Task: estimate the DD-PBE0 on HSE06 geometries result for the F_O-F_i complex in monoclinic zirconium(IV) oxide in P2_1/c (charge +1, spin 1/2, on the O site with 3 Zr at a mean 2.09 Å, about C1 symmetry, nucleus: O with 3 Zr at 2.06 to 2.16 Å, 2.45 Å from the atom with the most spin).
Answer: isotropic ¹⁷O hyperfine coupling a -20.6 MHz, axial ¹⁷O hyperfine coupling b (A∥ = a + 2b) -17.6 MHz, quadrupole coupling eQVzz/h of ¹⁷O -1.37 MHz and net spin on the atom (in its Voronoi cell) 0.103 electrons

Task: estimate the HSE06 hybrid DFT result for the Nb_Hf-Si_Hf complex in monoclinic hafnium(IV) oxide in P2_1/c (charge 0, spin 1/2, about C1 symmetry, nucleus: O with 2 Hf at 2.04 to 2.10 Å and 1 Nb at 2.07 Å, 2.07 Å from the atom with the most spin).
Answer: isotropic ¹⁷O hyperfine coupling a 3.42 MHz, axial ¹⁷O hyperfine coupling b (A∥ = a + 2b) -3.45 MHz, quadrupole coupling eQVzz/h of ¹⁷O -1.51 MHz, field-gradient asymmetry η 0.75, net spin on the atom (in its Voronoi cell) 0.034 electrons and net p spin on the atom (in its PAW sphere) 0.005 electrons

Task: estimate the DD-PBE0 on HSE06 geometries result for C on O's site next to Zn on Al's site in alpha-Al2O3 in R-3c (charge +2, spin 1/2, about C1 symmetry, nucleus: O with 3 Al at 1.79 to 1.91 Å, 2.59 Å from the atom with the most spin).
Answer: isotropic ¹⁷O hyperfine coupling a -19.0 MHz, axial ¹⁷O hyperfine coupling b (A∥ = a + 2b) -7.01 MHz, quadrupole coupling eQVzz/h of ¹⁷O 2.67 MHz and net spin on the atom (in its Voronoi cell) 0.040 electrons

Q: What does DD-PBE0 on HSE06 geometries give for Li on Ga's site next to interstitial H in β-Ga2O3 in C2/m (charge +1, spin 1, on the Ga site with 4 O at a mean 1.84 Å, about Cs symmetry, nucleus: O with 1 Li at 1.88 Å and 2 Ga at 1.89 to 2.00 Å, with the most spin, mean of 2 alike)?
A: The isotropic ¹⁷O hyperfine coupling a is -31.9 MHz, the axial ¹⁷O hyperfine coupling b (A∥ = a + 2b) is -62.2 MHz, the quadrupole coupling eQVzz/h of ¹⁷O is -12.2 MHz and the net spin on the atom (in its Voronoi cell) is 0.810 electrons.

Q: What does PBEsol on HSE06 geometries give for S on O's site next to Zr on Si's site in α-quartz SiO2 in P3221 (charge +1, spin 1/2, about C1 symmetry, nucleus: O with 2 Si at 1.61 to 1.62 Å, 3.24 Å from the atom with the most spin)?
A: The isotropic ¹⁷O hyperfine coupling a is -7.82 MHz, the axial ¹⁷O hyperfine coupling b (A∥ = a + 2b) is -2.99 MHz, the quadrupole coupling eQVzz/h of ¹⁷O is -5.06 MHz and the net spin on the atom (in its Voronoi cell) is 0.023 electrons.

Task: estimate the HSE06 hybrid DFT result for the Na_Mg-V_Mg complex in rock-salt magnesium monoxide (charge +1, spin 2, about C2v symmetry, nucleus: O with 4 Mg at 2.02 to 2.21 Å and 1 Na at 2.25 Å, with the most spin, mean of 2 alike).
Answer: isotropic ¹⁷O hyperfine coupling a -10.3 MHz, axial ¹⁷O hyperfine coupling b (A∥ = a + 2b) -29.5 MHz, quadrupole coupling eQVzz/h of ¹⁷O -15.4 MHz, field-gradient asymmetry η 0.07, net spin on the atom (in its Voronoi cell) 0.812 electrons and net s spin on the atom (in its PAW sphere) 0.011 electrons

Q: What does r2SCAN on HSE06 geometries give for the La_Hf-N_O complex in ordered Hf0.5Zr0.5O2 in Pc (polar orthorhombic phase, Hf and Zr in alternate (001) planes, charge +1, spin 1/2, on the O site with 2 Hf and 2 Zr at a mean 2.19 Å, about C1 symmetry, nucleus: O with 1 N at 1.36 Å, 1 Hf at 2.27 Å and 2 Zr at 2.35 to 2.38 Å, 1.36 Å from the atom with the most spin) (remark: this charge is never the stable one; in a test radical the isotropic part was over 25% off the all-electron value)?
A: The isotropic ¹⁷O hyperfine coupling a is -35.0 MHz and the axial ¹⁷O hyperfine coupling b (A∥ = a + 2b) is -37.6 MHz.